Simulation summary

With r2SCAN+U shifted to the HSE06 gap, we obtain for AcFeO6Pt in P312, No. 149 a refractive index at long wavelengths of 2.74, an electronic permittivity of 7.51, a refractive index at 589 nm of 2.63, a birefringence at long wavelengths of 0.354, a birefringence at 589 nm of 0.710 and an onset of direct absorption at 1 per μm of 1.71 eV. With r2SCAN, we obtain for MoRhP in P-62m a mean Bader basin volume (Mo) of 13.7 Å³, a mean Bader basin volume (Rh) of 14.2 Å³ and a mean Bader basin volume (P) of 12.9 Å³.